Computed values

HSE06 predicts that Ir$_{2}$Si(010) in Pnma (6.0 Å thick layer) (remark: doubtful: it includes the strain energy of another functional's geometry) has a surface energy of 2.6 J/m2.
r²SCAN+rVV10 predicts that Hf$_\text{In}$ in rock-salt indium phosphide in Fm$\bar{3}$m (12.5% Hf doping) has a density of states within about 0.4 eV of the Fermi level of 0.330 states/eV per atom.
PBEsol gives HfTl$_{2}$Cl$_{4}$Br$_{2}$ in C2/m a volume of 29 Å³/atom.
PET-OMat-S (machine-learned potential) predicts that CrFe2Rh in I4/mmm has a bulk modulus of 147 GPa.